tetragonal CuBe$_{2}$GaTe$_{4}$ (I$\bar{4}$2m, tetragonal) by r²SCAN+rVV10 and r²SCAN (remark: signs depend on the cell's orientation) -> d14 coefficient -3.9 pC/N, d36 coefficient -2.2 pC/N
BaTe2 (I4/mcm) by r2SCAN -> single-axis r.m.s. amplitude of vibration of Te at 0 K 4.4 pm, single-axis r.m.s. amplitude of vibration of Te at room temperature 12.8 pm, single-axis r.m.s. amplitude of vibration of Ba at 0 K 4.2 pm, single-axis r.m.s. amplitude of vibration of Ba at room temperature 11.8 pm
orthorhombic LaP$_{3}$O$_{9}$ (lanthanum polyphosphate) (C222$_{1}$, orthorhombic) by r2SCAN -> pressure coefficient dω/dp of the highest optical phonon 6.4 cm-1/GPa, mode gamma of the highest-energy phonon 0.34, minimum mode Grüneisen parameter γ$_{min}$ (ω ≥ 50 cm-1) -0.2, bulk modulus (K) 68 GPa
hexagonal K$_{3}$GdSi$_{2}$O$_{7}$ (P6$_{3}$/mcm, hexagonal) by r²SCAN and HSE06 -> ε$_{s}$ 8
monoclinic Gd$_{5}$Ru$_{2}$O$_{12}$ (C2/m, monoclinic), absolute temperature 300 K by r2SCAN -> median free path ℓ of the phonons that carry heat 74 nm, κ-weighted median phonon speed 2.8 km s⁻¹, median phonon scattering time for heat-carrying modes 22 ps
monoclinic V$_{3}$Si$_{2}$O$_{8}$ (Pc, monoclinic) by r²SCAN+U -> V a-axis RMS displacement at 298 K 0.064 Å, rms displacement u$_{rms}$ of V along [010] at T = 298 K 0.058 Å, V c-axis RMS displacement at 298 K 0.060 Å, Si a-axis RMS displacement at 298 K 0.056 Å, rms displacement u$_{rms}$ of Si along [010] at T = 298 K 0.055 Å, Si c-axis RMS displacement at 298 K 0.059 Å
monoclinic BaTi(PO$_{4}$)$_{2}$ (C2/m, monoclinic) by r2SCAN (remark: has imaginary modes) -> min. phonon freq. (imag. as negative) -17 cm-1, maximum phonon frequency 1186 cm-1
tetragonal ZnInAlS$_{4}$ (I$\bar{4}$, tetragonal) by HSE06 -> ε$_{∞}$ 4.94, refractive index 2.22, linear birefringence 0.033, electronic zero-frequency reflectivity R(0) 0.144, electronic polarizability α$_{e}$ 21.3 Å³ per formula unit
tetragonal ScGeSe (P4/nmm, tetragonal) by r2SCAN -> plasma frequency along the a axis 6.5 eV, ħω_p,c 1.4 eV
orthorhombic Al$_{2}$TiBr$_{8}$ (Pnnm, orthorhombic), absolute temperature 300 K by r²SCAN+U+rVV10 -> a-axis κ$_{ph}$ within one 100 nm crystallite 1.1 W m-1 K-1, phonon thermal conductivity in the b direction inside one 100 nm grain 0.42 W m-1 K-1, lattice thermal conductivity along the c axis within a single 100 nm grain 0.22 W m-1 K-1
La3WO6(BO3) (P63), at 300 K by r2SCAN -> wavenumber below which vibrational modes carry 50% of the heat current 43 cm-1, wavenumber below which vibrational modes carry 90% of the heat current 264 cm-1
cubic PtIn$_{6}$Ge$_{2}$O$_{9}$ (Fm$\bar{3}$m, cubic) by HSE06 -> ε$_{∞}$ 5.99, refractive index 2.45, linear birefringence 0.000, electronic zero-frequency reflectivity R(0) 0.176, electronic polarizability α$_{e}$ 38.4 Å³ per formula unit
monoclinic Al$_{2}$O$_{3}$ (aluminium oxide) (C2/m, monoclinic) by r2SCAN -> one-dimensional rms displacement of Al atoms at 298 K 0.056 Å, one-dimensional rms displacement of O atoms at 298 K 0.061 Å
monoclinic K$_{2}$MoO$_{3}$S (C2/m, monoclinic) by r2SCAN (remark: without LO-TO splitting) -> ω$_{max}$(Γ) 902 cm-1
tetragonal InPS$_{4}$ (I$\bar{4}$, tetragonal) by r2SCAN -> one-dimensional rms displacement of In atoms at 298 K 0.120 Å, one-dimensional rms displacement of P atoms at 298 K 0.107 Å, one-dimensional rms displacement of S atoms at 298 K 0.130 Å
rhombohedral Bi$_{2}$MgTe$_{4}$ (R$\bar{3}$m, rhombohedral) by HSE06 + spin-orbit coupling -> undoped a-axis Seebeck coefficient at room temperature -343 uV/K, undoped a-axis Seebeck coefficient at 600 K -164 uV/K, undoped a-axis Seebeck coefficient at 900 K -102 uV/K, intrinsic Seebeck coefficient along the c axis at room temperature 380 uV/K, intrinsic Seebeck coefficient along the c axis at 600 K 310 uV/K, intrinsic Seebeck coefficient along the c axis at 900 K 302 uV/K
LaSiO3F (P-62c) by r2SCAN -> centre of the most intense infrared absorption band 1032 cm-1, integrated IR intensity (strongest peak) 1082 km/mol, sum of infrared (IR) band intensities 4135 km/mol, max. polar LO freq. 1142 cm-1
monoclinic YSc$_{2}$In$_{3}$Se$_{6}$ (C2/m, monoclinic) by r²SCAN+rVV10 -> Y-projected ⟨ω$_{ph}$⟩ 143 cm-1, Sc-projected ⟨ω$_{ph}$⟩ 191 cm-1, In-projected ⟨ω$_{ph}$⟩ 51 cm-1, Se-projected ⟨ω$_{ph}$⟩ 126 cm-1
orthorhombic MnSO$_{4}$ (manganese sulphate) (Pnma, orthorhombic) by r²SCAN+U and HSE06 -> centre of the most intense infrared absorption band 1099 cm-1, integrated IR intensity (strongest peak) 870 km/mol, sum of infrared (IR) band intensities 4065 km/mol, max. polar LO freq. 1245 cm-1
monoclinic SmEr$_{3}$S$_{6}$ (P2$_{1}$/m, monoclinic) by r2SCAN -> Er–S nearest-neighbor distance 2.63 Å, Sm–S nearest-neighbor distance 2.85 Å
orthorhombic BiAuO$_{3}$ (Pnma, orthorhombic), absolute temperature 600 K by r²SCAN+rVV10 -> third- to second-order force ratio F$_{3}$/F$_{2}$ in percent at classical thermal displacements 21, four-phonon percentage of the total scattering rate of heat-carrying phonons 10, wave-like tunneling share of κ$_{L}$ in percent 13
rhombohedral KYS$_{2}$ (R$\bar{3}$m, rhombohedral), conduction-band electrons by HSE06 + spin-orbit coupling -> absolute Seebeck coefficient S(T = 600 K) at doping level N = 1e+18 cm⁻³ -627 uV/K, absolute Seebeck coefficient S(T = 600 K) at doping level N = 1e+19 cm⁻³ -430 uV/K, absolute Seebeck coefficient S(T = 600 K) at doping level N = 1e+20 cm⁻³ -237 uV/K, absolute Seebeck coefficient S(T = 600 K) at doping level N = 1e+21 cm⁻³ -84 uV/K
orthorhombic MgPd$_{2}$PtO$_{6}$ (Cmmm, orthorhombic), conduction-band electrons by r²SCAN + spin-orbit coupling (remark: The undoped crystal's own electrons and holes change the coefficient by 10 μV/K or more up to 10²⁰ per cm³ at 300 K, up to 10²¹ at 600 K and up to 10²¹ at 900 K, and the second set's often at heavier doping and lower temperature too. Those values, of which some even have their sign reversed, hang on the gap, and on giving electrons and holes the same relaxation time. r2SCAN usually makes a gap too narrow. HSE06 gives these bands a gap of 0.32 eV) -> absolute Seebeck coefficient S(T = 600 K) at doping level N = 1e+18 cm⁻³ 98 uV/K, absolute Seebeck coefficient S(T = 600 K) at doping level N = 1e+19 cm⁻³ 96 uV/K, absolute Seebeck coefficient S(T = 600 K) at doping level N = 1e+20 cm⁻³ 73 uV/K, absolute Seebeck coefficient S(T = 600 K) at doping level N = 1e+21 cm⁻³ -103 uV/K
trigonal Ba$_{3}$Ga$_{3}$TaSi$_{2}$O$_{14}$ (barium tantalum gallium silicate) (P321, trigonal), absolute temperature 600 K by r2SCAN -> ω at 50% κ$_{ph}$ accumulation (100 nm grains) 48 cm-1, ω at 90% κ$_{ph}$ accumulation (100 nm grains) 209 cm-1
orthorhombic Sn$_{3}$S (Pmm2, orthorhombic) by r²SCAN+rVV10 (remark: has imaginary modes) -> min. phonon freq. (imag. as negative) -91 cm-1, maximum phonon frequency 233 cm-1
Heusler Rh$_{2}$CuSn (Fm$\bar{3}$m, cubic) by r2SCAN -> highest phonon energy ħω_max 30 meV
orthorhombic SrTeSe$_{2}$ (Pmn2$_{1}$, orthorhombic) by r²SCAN+rVV10 and r²SCAN -> centre of the most intense infrared absorption band 152 cm-1, integrated IR intensity (strongest peak) 446 km/mol, sum of infrared (IR) band intensities 895 km/mol, max. polar LO freq. 210 cm-1
monoclinic BaCr(AsO$_{4}$)$_{2}$ (C2/m, monoclinic), absolute temperature 600 K by r²SCAN+U -> third- to second-order force ratio F$_{3}$/F$_{2}$ in percent at classical thermal displacements 22, four-phonon percentage of the total scattering rate of heat-carrying phonons 27, wave-like tunneling share of κ$_{L}$ in percent 33
orthorhombic Ba$_{5}$P$_{4}$ (Cmce, orthorhombic), conduction-band electrons by HSE06 + spin-orbit coupling -> absolute Seebeck coefficient S(T = 600 K) at doping level N = 1e+18 cm⁻³ -762 uV/K, absolute Seebeck coefficient S(T = 600 K) at doping level N = 1e+19 cm⁻³ -564 uV/K, absolute Seebeck coefficient S(T = 600 K) at doping level N = 1e+20 cm⁻³ -365 uV/K, absolute Seebeck coefficient S(T = 600 K) at doping level N = 1e+21 cm⁻³ -166 uV/K
Cu2MnSiS4 (Pmn21) by r2SCAN -> ferroelectric switching barrier (upper bound) 217 meV/atom, polar well depth ΔE per atom (upper bound) 217 meV/atom, upper limit on the intrinsic ferroelectric switching field E$_{sw}$ 57.0 MV/cm, total-energy difference E(nonpolar reference) − E(polar) 217 meV/atom
MgIn2O4 (Imma) by r2SCAN -> ε$_{∞}$ 3.99, ε$_{ionic}$ 6.19, refractive index 2.00, linear birefringence 0.030, electronic zero-frequency reflectivity R(0) 0.111, electronic polarizability α$_{e}$ 10.5 Å³ per formula unit
tetragonal Nb$_{4}$O$_{5}$ (P4$_{2}$/nmc, tetragonal) by r2SCAN -> mean linear expansion coefficient α at 1000 K 7.0 ×10⁻⁶ K⁻¹, mean linear expansion coefficient α at 1300 K 7.1 ×10⁻⁶ K⁻¹